| Compound | Symmetry | Functional | Formation energy [eV atom⁻¹] |
|---|---|---|---|
| CsCl3 (cesium chloride) | #166 | r²SCAN+rVV10+SOC | -1.34 |
| SrPbSSe | P4/mmm | HSE06 hybrid DFT | -1.42 |